According to DFT (r2SCAN), an In atom (neighbours O at 2.09, 2.17, 2.17, 2.19 and 2.26 Å; nearest metal Ga at 3.04 Å; 2.43 Å from the defect) at an O vacancy (charge +1; the missing O was bonded to 2 In and 1 Ga; nearest metals Ga at 1.9 Å, In at 2.1 Å, In at 2.4 Å, Ga at 3.0 Å and Ga at 3.4 Å) in amorphous In-Ga-O with In:Ga = 1:2 (remark: a learned potential made the glass; this form is never the stable one in HSE06) has a l = 0 component of the spin population in the atom's PAW augmentation sphere of 0.002 electrons, an α minus β p-electron population in the atom's PAW sphere of 0.000 electrons and a net spin of d character in the atom's projector augmented-wave sphere of 0.000 electrons.

At the HSE06 on r2SCAN geometries level, an O atom (neighbours Zn at 1.93 Å (which has 4 O), Ga at 1.94 Å (3 O), In at 2.23 Å (5 O), In at 2.27 Å (6 O); 3.09 Å from the defect) at an O vacancy holding one H (charge 0; as H on metal; the missing O was bonded to 2 Ga and 1 Zn; nearest metals Ga at 1.8 Å, Ga at 2.0 Å, Zn at 2.3 Å, In at 3.4 Å and In at 3.9 Å) in a-InGaZnO4 (low density, 5.24 g/cc) (remark: a learned potential made the glass; it may ionize in a larger cell; this form is never the stable one in HSE06) shows a l = 0 component of the spin population in the atom's PAW augmentation sphere of 0.005 electrons and an α minus β p-electron population in the atom's PAW sphere of 0.031 electrons.

At the DFT (r2SCAN) level, an O atom (neighbours Ga at 1.81 Å (which has 4 O), Zn at 1.89 Å (3 O), Zn at 1.96 Å (4 O); 3.1 Å from the defect) at an O vacancy (charge +1; the missing O was bonded to 2 Ga and 1 Zn; nearest metals Zn at 1.9 Å, Ga at 2.1 Å, Ga at 2.3 Å, Ga at 3.5 Å and Zn at 3.8 Å) in amorphous Ga-Zn-O with Ga:Zn = 2:1 (remark: a learned potential made the glass; this form is never the stable one in HSE06) shows a l = 0 component of the spin population in the atom's PAW augmentation sphere of 0.006 electrons and an α minus β p-electron population in the atom's PAW sphere of 0.052 electrons.

According to DFT (r2SCAN), an In atom (neighbours O at 2.10, 2.11, 2.14 and 2.18 Å; nearest metal Zn at 2.81 Å; 2.06 Å from the defect) with the most spin in its sphere at an O vacancy (charge +1; the missing O was bonded to 3 In and 1 Zn; nearest metals Zn at 1.9 Å, In at 2.1 Å, In at 2.4 Å, In at 2.7 Å and Zn at 3.6 Å) in amorphous mixed oxide of indium, gallium and zinc in the atomic proportions 1:1:2 (remark: a learned potential made the glass; it may ionize in a larger cell; this form is never the stable one in HSE06) has a l = 0 component of the spin population in the atom's PAW augmentation sphere of 0.111 electrons, an α minus β p-electron population in the atom's PAW sphere of 0.057 electrons and a net spin of d character in the atom's projector augmented-wave sphere of 0.007 electrons.

According to DFT (r2SCAN), a Zn atom (neighbours O at 1.93, 1.94 and 1.97 Å; nearest metal Ga at 2.95 Å; 2.34 Å from the defect) at an O vacancy (charge +1; the missing O was bonded to 2 Ga and 1 Zn; nearest metals Ga at 1.5 Å, Zn at 2.3 Å, Ga at 2.4 Å, Ga at 3.0 Å and Zn at 3.5 Å) in amorphous Ga-Zn oxide (Ga:Zn = 5:1) (remark: a learned potential made the glass; this form is never the stable one in HSE06) has a l = 0 component of the spin population in the atom's PAW augmentation sphere of 0.007 electrons, an α minus β p-electron population in the atom's PAW sphere of 0.011 electrons and a net spin of d character in the atom's projector augmented-wave sphere of 0.007 electrons.

At the HSE06 on r2SCAN geometries level, an O atom (neighbours Ga at 1.87 Å (which has 4 O), Zn at 2.01 Å (4 O), Ga at 2.26 Å (5 O), In at 2.36 Å (5 O); H at 2.28 Å; 2.28 Å from the defect) at interstitial H (charge 0; as H on metal; nearest metals Zn at 1.7 Å, Zn at 1.8 Å, Ga at 2.9 Å, Ga at 3.0 Å and In at 3.1 Å) in amorphous mixed oxide of indium, gallium and zinc in the atomic proportions 1:4:1 (remark: a learned potential made the glass; the structure isn't a minimum in HSE06; this form is never the stable one in HSE06) shows a l = 0 component of the spin population in the atom's PAW augmentation sphere of 0.007 electrons and an α minus β p-electron population in the atom's PAW sphere of 0.140 electrons.

At the DFT (r2SCAN) level, an In atom (neighbours O at 2.09, 2.10, 2.11, 2.13, 2.23 and 2.31 Å; nearest metal Ga at 2.99 Å; 2.71 Å from the defect) at interstitial H (charge 0; as H on metal; nearest metals Ga at 1.9 Å, Ga at 2.5 Å, In at 2.7 Å, Ga at 2.7 Å and In at 2.7 Å) in amorphous In-Ga-O with In:Ga = 1:1 (remark: a learned potential made the glass; this form is never the stable one in HSE06) shows a l = 0 component of the spin population in the atom's PAW augmentation sphere of -0.002 electrons, an α minus β p-electron population in the atom's PAW sphere of -0.003 electrons and a net spin of d character in the atom's projector augmented-wave sphere of -0.001 electrons.

At the DFT (r2SCAN) level, an O atom (neighbours Ga at 1.87 Å (which has 3 O), Zn at 2.02 Å (4 O), Zn at 2.03 Å (4 O), In at 2.16 Å (5 O); 2.84 Å from the defect) at an O vacancy holding one H (charge 0; as H on metal; the missing O was bonded to 1 Ga and 2 Zn; nearest metals Ga at 1.8 Å, Zn at 1.9 Å, Zn at 2.1 Å, Zn at 3.2 Å and Zn at 3.2 Å) in amorphous mixed oxide of indium, gallium and zinc in the atomic proportions 1:1:4 (remark: a learned potential made the glass; this form is never the stable one in HSE06) shows a l = 0 component of the spin population in the atom's PAW augmentation sphere of 0.004 electrons and an α minus β p-electron population in the atom's PAW sphere of 0.039 electrons.

According to HSE06 on r2SCAN geometries, a Ga atom (neighbours O at 1.89, 1.90, 1.93, 1.96 and 1.99 Å; nearest metal Ga at 2.94 Å; 4.72 Å from the defect) at an O vacancy (charge +1; the missing O was bonded to 3 Ga; nearest metals Ga at 1.7 Å, Ga at 1.9 Å, Ga at 2.5 Å, Ga at 3.0 Å and Ga at 3.5 Å) in amorphous Ga2O3 (remark: a learned potential made the glass; this form is never the stable one in HSE06) has a l = 0 component of the spin population in the atom's PAW augmentation sphere of 0.003 electrons, an α minus β p-electron population in the atom's PAW sphere of 0.003 electrons and a net spin of d character in the atom's projector augmented-wave sphere of 0.002 electrons.

According to HSE06 on r2SCAN geometries, a Zn atom (neighbours O at 1.91, 1.94 and 1.97 Å; nearest metal Ga at 2.91 Å; 1.96 Å from the defect) at an O vacancy (charge +1; the missing O was bonded to 2 Ga and 1 Zn; nearest metals Ga at 1.8 Å, Zn at 2.0 Å, Ga at 2.7 Å, Ga at 3.5 Å and Ga at 3.6 Å) in amorphous Ga-Zn-O with Ga:Zn = 1:1 (remark: a learned potential made the glass; this form is never the stable one in HSE06) has a l = 0 component of the spin population in the atom's PAW augmentation sphere of 0.013 electrons, an α minus β p-electron population in the atom's PAW sphere of 0.019 electrons and a net spin of d character in the atom's projector augmented-wave sphere of 0.008 electrons.

According to DFT (r2SCAN), a Ga atom (neighbours O at 1.80, 1.90 and 1.92 Å; nearest metal In at 3.03 Å; 2.33 Å from the defect) with the most spin in its sphere at an O vacancy holding one H (charge 0; as H on metal; the missing O was bonded to 1 In and 3 Ga; nearest metals Ga at 1.7 Å, In at 2.2 Å, Ga at 2.3 Å, Ga at 2.4 Å and Ga at 3.0 Å) in amorphous mixed oxide of indium, gallium and zinc in the atomic proportions 1:3:2 (remark: a learned potential made the glass; this form is never the stable one in HSE06) has a l = 0 component of the spin population in the atom's PAW augmentation sphere of 0.081 electrons, an α minus β p-electron population in the atom's PAW sphere of 0.098 electrons and a net spin of d character in the atom's projector augmented-wave sphere of 0.009 electrons.

According to HSE06 on r2SCAN geometries, an In atom (neighbours O at 2.04, 2.05, 2.07 and 2.08 Å; nearest metal Ga at 3.27 Å; 4.55 Å from the defect) at an O vacancy (charge +1; the missing O was bonded to 1 In, 1 Ga and 2 Zn; nearest metals Ga at 1.7 Å, Zn at 2.1 Å, Zn at 2.2 Å, In at 2.4 Å and Zn at 3.5 Å) in amorphous mixed oxide of indium, gallium and zinc in the atomic proportions 4:2:3 (remark: a learned potential made the glass; this form is never the stable one in HSE06) has a l = 0 component of the spin population in the atom's PAW augmentation sphere of 0.003 electrons, an α minus β p-electron population in the atom's PAW sphere of 0.002 electrons and a net spin of d character in the atom's projector augmented-wave sphere of 0.000 electrons.